Computed values

r²SCAN+rVV10 on rescaled rev-vdW-DF2 geometries predicts that subsurface fluorine occupying an interstitial position in Mo(111) (weakest-bound F at 5.8 atoms/nm² (3/cell), most stable subsurface site at depth ≤ 2.15 Å, others still adsorbed) (remark: the same calculation in rev-vdW-DF2 missed its lab check on pure metals; reference state: metastable, as a structure with another adatom moved lies lower) has an E$_{rel}$ with respect to F_ads of 5.57 eV.